Computed values

Formula & Symmetry & Functional & Calculated smallest valence-to-conduction band gap at the same k-point [eV] \\
\hline
orthorhombic BaPbZr2O6 & Cmmm & HSE06@PBE & 4.498 \\